First-principles data

With r2SCAN+rVV10//rev-vdW-DF2, we obtain for surface decomposition of TaBr$_{4}$* to TaBr$_{3}$* + Br* on the Si termination of TaSi$_{2}$(10$\bar{1}$2) (remark: this method puts whole depositions too far uphill; the surface itself rearranges) a ΔE$_{r}$ (each adsorbed species calculated separately) of -0.79 eV. With DFT-PBEsol, we obtain for the band of the bend of OH bonded to two Al (the 4th highest in wavenumber of 4 such; 4 modes per cell) at the reacting site before the step O-H* + O-MoF5* → (O)2MoF4* + HF (earlier: MoF6 binds at O-H and loses F as HF) on α-Al$_{2}$O$_{3}$(0001) (hydroxylated, bridging OH: 15.3 nm⁻²) (1.4 nm² cell) (remark: not checked against measurements; less sure, as it couples to atoms that were held; rough, from few k-points) an I$_{IR}$ per cell (in-plane, x + y) of 980 km/mol. Calculations on the reaction NO* → N* + O* on Mo/Si-terminated tetragonal MoSi2(110) with rev-vdW-DF2 (remark: not checked against measurements) yield a ΔE$_{r}$ (each adsorbed species calculated separately) of -2.56 eV. With DFT-r2SCAN, we obtain for the F-S pair (F on Cu's site and S on Cu's site) in copper (Cu) in Fm$\bar{3}$m (108-site supercell) (remark: the two sharing one site, which wasn't tried, may be lower) a F–S interatomic distance (most energetically favourable geometry identified) of 2.91 Å. With ωB97M-V/SMD//B3LYP-D4, we obtain for the aqueous cleavage of the Si-O bond of Si(CH3)3-OSiH3 (a cluster model of a low-k organosilicate) by H2PO4⁻ (3 further explicit waters, etchant at 1 mol/L, direct path with no adduct) (remark: this method missed its lab check) an electronic energy of the entrance-channel complex relative to the separated-reactant asymptote of -32.5 kJ mol⁻¹, an electronic energy of the transition state relative to the separated reactants (Si-O forms and Si-O breaks) of 54.5 kJ/mol and a ΔE$_{el}$(separated reactants → product complex) of -40.7 kJ mol⁻¹. Calculations on one N2 molecule in Al$_{2}$SiO$_{5}$ in the amorphous state (at one cell's lowest site, centred 2.6 Å from the nearest atom of the undisturbed glass, closest contact N to O 2.67 Å) with PBE0-D3(BJ) on r2SCAN+rVV10 geometries (remark: not checked against measurements; a learned potential made the glass) yield a solution energy E$_{sol}$ (gas-phase reference, negative = bound) of 0.13 eV. With transition-state theory on r2SCAN+rVV10, we obtain for the reaction Ta(NMe2)5 → C10H29N5Ta* + H* (by C-H scission; Ta(NMe2)5 = pentakis(dimethylamido)tantalum) on bare cobalt(0001) (0.84 nm² cell, gas at 10 Pa) (remark: this method missed its lab check on sticking probabilities; assumes that the H is carried off; crowded by its periodic images) a log₁₀ of the net reaction rate per surface site (s⁻¹) at 150 °C, side reactions ignored of 4.1, a log₁₀ of the net reaction rate per surface site (s⁻¹) at 250 °C, side reactions ignored of 4.1, a log₁₀ of the net reaction rate per surface site (s⁻¹) at 350 °C, side reactions ignored of 4.0 and a log₁₀ of the net reaction rate per surface site (s⁻¹) at 450 °C, side reactions ignored of 4.0. Calculations on the reaction vtms* → Si(CH3)2(CHCH2)* + CH3* on Al-terminated θ-CuAl2(001) (vtms: vinyltrimethylsilane, SiC5H12) with rev-vdW-DF2 (remark: this method missed its lab check) yield an intrinsic activation energy of the surface step, from the adsorbed reactant of 1.68 eV and a transition-state energy relative to the gas-phase reactant of 0.20 eV. With ωB97M-V//ωB97X-D3(BJ), we obtain for the unimolecular decomposition of the free SnF(NH$_{2}$)$_{2}$ cation to F + Sn(NH$_{2}$)$_{2}$⁺ (remark: not checked against measurements) an energy of dissociation at 0 K of 4.06 eV. Calculations on a B$_{\mathrm{i}}$ center in diamond cubic elemental silicon (charge +1, atom: Si with 1 B at 2.02 Å and 6 Si at 2.51 to 2.52 Å, part of the defect) with PBEsol ΔSCF on r2SCAN geometries (remark: such values missed their lab check; one k-point can split like atoms by about 0.3 eV; the frozen core may make Si's shifts 10 to 20% too large) yield a Si 2p BE shift vs. pristine crystal of 1.28 eV. Calculations on lone iridium atom on a free-standing one-layer 1T-PtSe$_{2}$ membrane with two Se vacancies, one in each face and as near each other as possible with r2SCAN+rVV10 (remark: this method missed its lab check) yield an E$_{TS}$ (through-sheet penetration, free atom = 0) of -4.68 eV, an E$_{f}$ of the penetration transition state (μ_Ir = bulk Ir) of 2.91 eV and an E$_{TS}$ for penetration vs. adatom on the pristine sheet of -0.85 eV. With HSE06 (partly with r2SCAN force constants) + T-matrix and Boltzmann transport, we obtain for a K$_{\mathrm{C}}$ center in 3C-carborundum (charge +3, no free-carrier scattering, 1e20 defects/cm³) (remark: the same calculation in r2SCAN missed its lab check on dopants that give free carriers; from a small supercell, whose images affect the defect strongly) an avg. phonon-defect scattering rate (ΔM only, f = 2 THz) of 0.064 ns⁻¹, an avg. phonon-defect scattering rate (ΔM only, f = 3 THz) of 0.37 ns⁻¹, an avg. phonon-defect scattering rate (ΔM only, f = 4 THz) of 1.4 ns⁻¹, an avg. phonon-defect scattering rate (ΔM only, f = 6 THz) of 13 ns⁻¹, an avg. phonon-defect scattering rate (ΔM only, f = 8 THz) of 61 ns⁻¹ and an avg. phonon-defect scattering rate (ΔM only, f = 12 THz) of 27 ns⁻¹.